Simulation summary

Al3InN4 in Pm-3m, neutral Al vacancy, 32-atom cell, from the pure elements by r2SCAN+rVV10 (remark: doubtful: it includes the strain energy of another functional's geometry) -> defect formation energy 5.69 eV
Li2TaNbO6 in R-3, (11-20) surface, 10.4 Å film by DFT-PBE (remark: doubtful: the cells may differ in a second way, such as a distortion that only some of them made, so their differences needn't come from the stated change) -> average distance from each atom to its closest neighbor 1.905 Å, slab thickness between the outermost nuclei 10.16 Å, shortest interatomic distance d_min 1.776 Å
C15 HfZn2 in Fd-3m, neutral O interstitial, 24-atom cell by DFT-PBEsol -> DOS within ~0.4 eV of EF 0.700 states/eV per atom
rhombohedral B3 Ca3 Li1 Mg1 N6 in R-3m by PBE0 -> theoretical widest band gap in the vicinity of the Fermi level 3.939 eV, theoretical energy gap between occupied and unoccupied states 3.939 eV
monoclinic B2 Ga1 In1 N4 in Pm by DFT-PBE -> electron band mass 0.35 m₀
trigonal Ga1 In1 P1 Sb1(11-20) surface in P3m1, 4.3 Å thick layer by DFT-PBE -> EA 3.80 eV
SnGe3 in P3m1, P substituting for Ge (site 3 of 9), 1 in 27 by DFT-PBE (remark: doubtful: it includes the strain energy of another functional's geometry) -> substitution energy 0.50 eV
orthorhombic Fe2 Se1 Te1(100) surface in Pmmn, 3.9 Å thick layer by DFT (LDA) -> magnetic moment per atom 0.49 μ_B/atom
cubic Ru in Fm-3m, neutral Ruᵢ defect, supercell size: 36 atoms by DFT (r2SCAN) -> DOS within ~0.4 eV of EF 0.948 states/eV per atom
trigonal Mn1 Se2 Zn1(11-20) surface in P3m1, 8.1 Å thick layer by DFT-PBEsol -> E_vac − E_VBM 4.97 eV
InSi26C27 in F-43m by hybrid DFT (HSE06) -> theoretical widest band gap in the vicinity of the Fermi level 1.660 eV, theoretical energy gap between occupied and unoccupied states 0.000 eV, largest on-site spin moment 0.096 μ_B
rhombohedral Bi1 Sb1 Se2 Te1 in R3m, two-dimensional crystal, 2 monolayers by PBE+D3(BJ) -> EA 4.74 eV
NbP in I41md, (110) surface, 5.9 Å film by MS2 -> vacuum work function 3.81 eV
monoclinic C3 Si5(010) surface in Cm, 6.4 Å thick layer by vdW-DF-C09 (remark: doubtful: it includes the strain energy of another functional's geometry) -> E_surf 1.55 J m⁻²
orthorhombic Br2 Cl1 Cs2 I3 Pb2 in Fmmm by PBE+D3 -> electron band mass 0.15 m₀
rhombohedral Nb1 S1 Se1 in R3m by optB88-vdW -> DOS within ~0.2 eV of EF 0.906 states/eV per atom, average Fermi velocity 2.261 10⁵ m/s
InSbSe3 in R3m, sheet, 1 layer by r2SCAN+D3(BJ) -> theoretical band gap Eg 1.01 eV; vs lab value: bulk InSbSe3 (α, orthorhombic): band gap 1.1 eV
Sc4InN5 in I4/m, (100) surface, 7.2 Å film by PET-OMAD-S (machine-learned potential) -> E_surf 1.64 J m⁻²
monoclinic Cd1 Mg5 O6(100) surface in C2/m, 9.2 Å thick layer by DFT-PBE -> theoretical smallest valence-to-conduction band gap at the same k-point 0.989 eV
CsCl-type TiZn(110) surface, 4.4 Å thick layer by DFT-PBE -> vacuum work function 4.32 eV
ScInGa2O6 in R3, neutral Sc vacancy, 40-atom cell, from the pure elements by SevenNet-l3i5 (machine-learned potential) -> defect formation energy 12.22 eV
orthorhombic PtSi(100) surface, 11.2 Å thick layer by PW91 (remark: doubtful: it includes the strain energy of another functional's geometry) -> E_surf 1.39 J m⁻²
monoclinic As5 Ga1 In4 in Cm, neutral v_{In} defect (site 2 of 4), vs. pure elements, 30 atoms/cell by DFT (LDA) (remark: doubtful: it includes the strain energy of another functional's geometry) -> defect formation energy 3.41 eV
monoclinic Al1 As3 Ga5 P3 in Pm, Bi_{As} defect (site 2 of 3), substitution level 1/6 by DFT-PBEsol -> substitution energy 1.51 eV